First-principles data

amorphous InGaO_x (In/Ga = 1/2), In atom (with a share of the trapped electrons; neighbours O at 2.17, 2.23, 2.32 and 2.55 Å; nearest metal In at 2.86 Å; 4.03 Å from the defect) at an O vacancy holding one H (charge -1; as H on metal; the missing O was bonded to 3 Ga; nearest metals Ga at 1.9 Å, Ga at 2.1 Å, Ga at 2.4 Å, Ga at 2.7 Å and Ga at 3.4 Å) / r²SCAN (remark: a learned potential made the glass; it may ionize in a larger cell; metals trap two of the electrons, and in HSE06 such forms are almost never as stable as charge +1) / change in s-orbital occupation in the atomic sphere relative to the same atom in the defect-free structure: 0.22
a-In–Ga–Zn–O with cation ratio In:Ga:Zn = 2:1:3, Ga atom (with a share of the trapped electrons; neighbours O at 1.87, 1.88 and 1.91 Å; nearest metal In at 2.58 Å; 2.49 Å from the defect) at interstitial H (charge -1; as a hydroxyl; nearest metals Zn at 2.4 Å, Ga at 2.5 Å, Ga at 2.5 Å, Ga at 2.6 Å and Zn at 3.3 Å) / r²SCAN (remark: a learned potential made the glass; metals trap two of the electrons, and in HSE06 such forms are almost never as stable as charge +1; includes a lasting rearrangement of the glass) / change in s-orbital occupation in the atomic sphere relative to the same atom in the defect-free structure: 0.08